Computed values

Task: estimate the PBEsol result for CoRbS₂ (space group R3̄m, rhombohedral).
Answer: lowest ω_opt(Γ) (< 0 if imaginary) 87.18 cm⁻¹

Task: estimate the PBEsol result for Al₆Ni₃PtRu₂ (space group P4/mmm, tetragonal).
Answer: lowest ω_opt(Γ) (< 0 if imaginary) 63.36 cm⁻¹

Task: estimate the PET-OMat-S (machine-learned potential) result for TiNb2Mn3 (space group P4/mmm).
Answer: lowest ω_opt(Γ) (< 0 if imaginary) 95.37 cm⁻¹

Q: What does PBEsol give for AlGdPd (space group Pnma, orthorhombic)?
A: The lowest ω_opt(Γ) (< 0 if imaginary) is 59.48 cm⁻¹.

Q: What does PET-OMat-S (machine-learned potential) give for Ga₄NSb₃ (space group Pm3̄m, cubic)?
A: The lowest ω_opt(Γ) (< 0 if imaginary) is -245.8 cm⁻¹.

Task: estimate the PBEsol result for O₁₀P₂UZn₂ (space group C2/m, monoclinic).
Answer: lowest ω_opt(Γ) (< 0 if imaginary) 60.74 cm⁻¹

Task: estimate the MACE-MPA-0+D3(BJ) (machine-learned potential) result for BCl₅H₃NSiSn (space group P2₁/m, monoclinic).
Answer: lowest ω_opt(Γ) (< 0 if imaginary) 26.49 cm⁻¹

Task: estimate the PBEsol result for ordered Ga₀.₂Al₀.₈Sb (space group I4̄m2, tetragonal).
Answer: lowest ω_opt(Γ) (< 0 if imaginary) 46.76 cm⁻¹